DFT results

r2SCAN+D4 predicts that Bi2Ge2Se5 (P-3m1) has a calculated least direct gap of 0.69 eV.
r2SCAN+U predicts that MnCuF4 (P2/c) has a volume of 13 Å³ per atom.